DFT results

SrMgNi₂Si₂ (strontium magnesium nickel silicide) (P3̄m1); DFT (PBEsol); mean density of states in a window of roughly ±0.2 eV centred on EF 0.461 states/eV per atom
Ti-Mo compound TiMo₄ (C2/m); r2SCAN meta-GGA; mean density of states in a window of roughly ±0.2 eV centred on EF 0.590 states/eV per atom
Ti-Rh-In compound Ti₃Rh₂In₃ (P6̄2m); HSE06 hybrid DFT; mean density of states in a window of roughly ±0.2 eV centred on EF 0.235 states/eV per atom
Mo3Ir2Cu3 (R32); DFT (PBEsol); mean density of states in a window of roughly ±0.2 eV centred on EF 0.705 states/eV per atom
Mo7Ru (Im-3m); rMS-RPBEl; mean density of states in a window of roughly ±0.2 eV centred on EF 0.992 states/eV per atom
Ti₃TaAl₂C₂ (titanium tantalum aluminum carbide) (P3m1), +0.75% biaxial strain in the (10-10) plane; r2SCAN meta-GGA; mean density of states in a window of roughly ±0.2 eV centred on EF 0.345 states/eV per atom; strain energy 1.697 meV per atom; mean biaxial stress (tension positive) 2.681 GPa
CaYSe₂ (calcium yttrium selenide) (P4/mmm); DFT (PBEsol); mean density of states in a window of roughly ±0.2 eV centred on EF 0.309 states/eV per atom; avg. Fermi velocity vF 7.731 10⁵ m/s; polycrystalline shear modulus in the Voigt-Reuss-Hill approximation 42.58 GPa; VRH Young's modulus 106.2 GPa; ΔE relative to R3̄m 3.82 meV per atom; Voigt-Reuss-Hill Poisson ratio ν_VRH 0.247
Co₂ZrSi₂ (cobalt zirconium silicide) (I4/mmm); MS1; mean density of states in a window of roughly ±0.2 eV centred on EF 0.386 states/eV per atom
niobium carbide (P6̄m2), +1.6% uniaxial strain along [0001]; HSE12; mean density of states in a window of roughly ±0.2 eV centred on EF 0.535 states/eV per atom
TiVB₆ (titanium vanadium boride) (Cm); DFT (PBEsol); mean density of states in a window of roughly ±0.2 eV centred on EF 0.216 states/eV per atom; polycrystalline shear modulus in the Voigt-Reuss-Hill approximation 244.0 GPa; VRH Young's modulus 556.5 GPa; Voigt-Reuss-Hill Poisson ratio ν_VRH 0.140; longitudinal sound velocity vl (polycrystalline) 11.68 km s⁻¹; transverse wave speed cT in a polycrystalline solid 7.552 km s⁻¹
YPb3 (Pm-3m); r2SCAN meta-GGA (remark: doubtful); mean density of states in a window of roughly ±0.2 eV centred on EF 0.503 states/eV per atom; avg. Fermi velocity vF 6.397 10⁵ m/s
HfTi₃C₃Si (R3m), +1% uniaxial strain along [0001]; HSE06 hybrid DFT; mean density of states in a window of roughly ±0.2 eV centred on EF 0.259 states/eV per atom; strain energy 1.247 meV per atom; σ (uniaxial, tension positive) 3.265 GPa
Ti5V2 (I4/mmm); optB88-vdW; mean density of states in a window of roughly ±0.2 eV centred on EF 1.730 states/eV per atom
SnSi8C (R3m), -1.6% uniaxial strain along [11-20]; DFT-LDA; mean density of states in a window of roughly ±0.2 eV centred on EF 0.116 states/eV per atom
Mg-Y-Au compound MgYAu₂ (P4/mmm); HSE06 hybrid DFT; mean density of states in a window of roughly ±0.2 eV centred on EF 0.436 states/eV per atom; avg. Fermi velocity vF 7.135 10⁵ m/s; polycrystalline shear modulus in the Voigt-Reuss-Hill approximation 30.90 GPa; VRH Young's modulus 82.03 GPa; ΔE relative to P63/mmc 73.23 meV per atom; Voigt-Reuss-Hill Poisson ratio ν_VRH 0.328
CuSnSb₂ (copper tin antimonide) (I4̄2d); DFT (PBEsol); mean density of states in a window of roughly ±0.2 eV centred on EF 0.500 states/eV per atom; polycrystalline shear modulus in the Voigt-Reuss-Hill approximation 8.17 GPa; VRH Young's modulus 23.35 GPa; C11 59.82 GPa; C12 53.87 GPa; C13 50.16 GPa
Sc-Pd-Pt-Al compound Sc₄PdPtAl₂ (Pmm2); DFT (PBEsol); mean density of states in a window of roughly ±0.2 eV centred on EF 0.852 states/eV per atom
AgIn₃Sb₃ (silver indium antimonide) (I4mm); HSE06 hybrid DFT; mean density of states in a window of roughly ±0.2 eV centred on EF 0.389 states/eV per atom
lutetium polonide (Fm3̄m); r²SCAN+SOC; mean density of states in a window of roughly ±0.2 eV centred on EF 0.659 states/eV per atom; avg. Fermi velocity vF 6.878 10⁵ m/s
Ca-Y-Zn-Ga compound CaYZn₂Ga₂ (P3̄m1), +2% biaxial strain in the (0001) plane; DFT (PBEsol); mean density of states in a window of roughly ±0.2 eV centred on EF 0.399 states/eV per atom; strain energy 6.642 meV per atom; mean biaxial stress (tension positive) 2.863 GPa
MoW₂Ge (molybdenum tungsten germanide) (Ama2); LAK; mean density of states in a window of roughly ±0.2 eV centred on EF 0.443 states/eV per atom
MgTlO₆Br (P312); DFT (PBEsol); mean density of states in a window of roughly ±0.2 eV centred on EF 0.500 states/eV per atom; polycrystalline shear modulus in the Voigt-Reuss-Hill approximation 43.86 GPa; VRH Young's modulus 117.2 GPa; C11 216.4 GPa; C12 101.2 GPa; C13 70.20 GPa
Ti-Au compound TiAu₄ (I4/m), +1.5% uniaxial strain along [110]; HSE12; mean density of states in a window of roughly ±0.2 eV centred on EF 0.232 states/eV per atom; strain energy 0.901 meV per atom; σ (uniaxial, tension positive) 1.128 GPa
Rh-Ni compound Rh₄Ni₃ (Cm), at 7.5 GPa; r2SCAN meta-GGA; mean density of states in a window of roughly ±0.2 eV centred on EF 1.161 states/eV per atom; spin polarization near EF -18.28 %; highest spin moment of any atom 0.857 μ_B